Calculated properties

With r²SCAN, we obtain for the manganese iron boride MnFeB3 (Cmcm) a mean Bader effective charge QB of Mn of 0.98 e, a mean Bader effective charge QB of Fe of 0.54 e and a mean Bader effective charge QB of B of -0.51 e. Calculations on the rubidium thallium bromide RbTlBr2 (P4/mmm) with r²SCAN+rVV10 yield a VB1–VB2 splitting of 0.68 eV. With r²SCAN, we obtain for ZrTaZn4 intermetallic (F-43m) a zirconium electric field gradient (Vzz) of -2.36 ×10²¹ V/m², an EFG asymmetry parameter η at the Zr site of 0.00, a magnitude of CQ(Zr) of 10.0 MHz, a frequency of the uppermost Zr NQR line of 3.01 MHz, a tantalum electric field gradient (Vzz) of -5.84 ×10²¹ V/m² and an EFG asymmetry parameter η at the Ta site of 0.00. With r²SCAN, we obtain for the calcium nickel phosphide CaNi2P2 (P4/nmm) a plasma energy of 4.17 eV, an rms Fermi velocity ⟨v_F²⟩^(1/2) of 3.87 ×10⁵ m/s, an interconnect figure of merit ρλ of 12.4 ×10⁻¹⁶ Ω m², a lowest Drude plasma frequency of 3.22 eV, a highest plasma frequency ωp in any direction of 4.58 eV and a resistivity–mean free path product along the best axis of 10.4 ×10⁻¹⁶ Ω m². With r²SCAN+rVV10, we obtain for Ag6CdTe4 (I-42m) an imaginary dielectric function ε2 (interband only) at 0.5 eV of 3.9, an imaginary dielectric function ε2 (interband only) at 0.75 eV of 3.0, an imaginary dielectric function ε2 (interband only) at 1 eV of 2.8, an imaginary dielectric function ε2 (interband only) at 1.25 eV of 3.5, an imaginary dielectric function ε2 (interband only) at 1.5 eV of 5.4 and an imaginary dielectric function ε2 (interband only) at 2 eV of 10. Calculations on Rb3Au3Bi2 intermetallic (R-3m) with r²SCAN+rVV10 yield a ΔHf of -0.41 eV per atom. Calculations on Ti5N3H2 (R-3m) with r²SCAN yield a ⟨V_Bader⟩(Ti) of 9.4 Å3, a ⟨V_Bader⟩(N) of 11.2 Å3 and a ⟨V_Bader⟩(H) of 6.7 Å3. With r²SCAN, we obtain for Sr6ZnIn5 intermetallic (Cmmm) a color coordinate L* of 81, a CIE 1976 a* coordinate of 1, a colour coordinate b* of -3 and a CIE 1976 a,b chroma of 3.